{"formula": "RhNiAl2", "sg": "P4/mmm, No. 123", "xc": "r2SCAN meta-GGA", "remark": "doubtful: the average over energy may be far from the value at the Fermi level itself, and can even change the other way", "electronic DOS in a window of about ±0.4 eV centered on the Fermi energy [states/eV per atom]": 0.469}